At the r²SCAN level, cubic Lu4Os7Ge6 (lutetium osmium germanide) (Im-3m) shows a mean Bader atomic volume of lutetium of 12.8 Å³, a mean Bader atomic volume of osmium of 19.3 Å³ and a mean Bader atomic volume of germanium of 15.8 Å³.

According to r2SCAN+rVV10, monoclinic KCuMgSe2 (potassium copper magnesium selenide) (P2/c) has a mean Bader atomic volume of potassium of 22.5 Å³, a mean Bader atomic volume of copper of 19.3 Å³, a mean Bader atomic volume of magnesium of 6.3 Å³ and a mean Bader atomic volume of selenium of 39.0 Å³.

According to r²SCAN, Ce3Si2 (P4/mbm) has a mean Bader atomic volume of cerium of 25.1 Å³ and a mean Bader atomic volume of silicon of 26.8 Å³.

At the r²SCAN level, monoclinic Nb2FeGe2 (niobium iron germanide) (C2/m) shows a mean Bader atomic volume of niobium of 15.4 Å³, a mean Bader atomic volume of iron of 12.3 Å³ and a mean Bader atomic volume of germanium of 17.0 Å³.

According to r²SCAN, tetragonal RhPd9Pt2 intermetallic (P4/mmm) has a mean Bader atomic volume of rhodium of 14.8 Å³, a mean Bader atomic volume of palladium of 14.5 Å³ and a mean Bader atomic volume of platinum of 16.9 Å³.

At the r²SCAN level, hexagonal Y4InSnN2 (yttrium indium tin nitride) (P-6m2) shows a mean Bader atomic volume of yttrium of 15.8 Å³, a mean Bader atomic volume of indium of 36.3 Å³, a mean Bader atomic volume of tin of 35.1 Å³ and a mean Bader atomic volume of nitrogen of 16.7 Å³.

According to r²SCAN, monoclinic CsK2HgF6 (cesium potassium mercury fluoride) (P21/c) has a mean Bader atomic volume of cesium of 36.4 Å³, a mean Bader atomic volume of potassium of 20.0 Å³, a mean Bader atomic volume of mercury of 16.4 Å³ and a mean Bader atomic volume of fluorine of 17.5 Å³.

According to r²SCAN, tetragonal HgInF (mercury indium fluoride) (P4/nmm) has a mean Bader atomic volume of mercury of 29.9 Å³, a mean Bader atomic volume of indium of 21.8 Å³ and a mean Bader atomic volume of fluorine of 13.4 Å³.

According to r²SCAN, hexagonal Zr5Pb3 intermetallic (P63/mcm) has a mean Bader atomic volume of zirconium of 19.1 Å³ and a mean Bader atomic volume of lead of 31.2 Å³.

According to r²SCAN, hexagonal Ge2Ir3SiTi3 (P-62m) has a mean Bader atomic volume of titanium of 10.1 Å³, a mean Bader atomic volume of iridium of 20.3 Å³, a mean Bader atomic volume of germanium of 16.3 Å³ and a mean Bader atomic volume of silicon of 10.1 Å³.

At the r²SCAN level, orthorhombic K2EuTa5O15 (potassium europium tantalum oxide) (Pbam) shows a mean Bader atomic volume of potassium of 18.6 Å³, a mean Bader atomic volume of europium of 14.7 Å³, a mean Bader atomic volume of tantalum of 9.0 Å³ and a mean Bader atomic volume of oxygen of 14.1 Å³.

At the r²SCAN level, BaRuGe3 (I4mm) shows a mean Bader atomic volume of barium of 24.1 Å³, a mean Bader atomic volume of ruthenium of 20.9 Å³ and a mean Bader atomic volume of germanium of 20.7 Å³.